First-principles data

hexagonal CaCu2Ga3 (P6/mmm) by DFT-r2SCAN -> Cu quadrupolar coupling constant C_Q (absolute value) 1.75 MHz, maximum copper nuclear quadrupole resonance (NQR) frequency 0.877 MHz, electric field gradient V_zz at Ga -4.82 ×10²¹ V/m², asymmetry parameter of the electric field gradient at Ga 0.15, Ga quadrupolar coupling constant C_Q (absolute value) 19.9 MHz, maximum gallium nuclear quadrupole resonance (NQR) frequency 10.0 MHz
VW2Al (Ama2) by DFT-r2SCAN -> Al quadrupolar coupling constant C_Q (absolute value) 1.75 MHz, maximum aluminum nuclear quadrupole resonance (NQR) frequency 0.470 MHz
orthorhombic SrBr2·H2O (Pnma) by DFT-r2SCAN -> O quadrupolar coupling constant C_Q (absolute value) 8.57 MHz, maximum oxygen nuclear quadrupole resonance (NQR) frequency 2.34 MHz
tetragonal Y2Sc2Ga2O (I4/mmm) by DFT-r2SCAN -> O quadrupolar coupling constant C_Q (absolute value) 1.55 MHz, maximum oxygen nuclear quadrupole resonance (NQR) frequency 0.466 MHz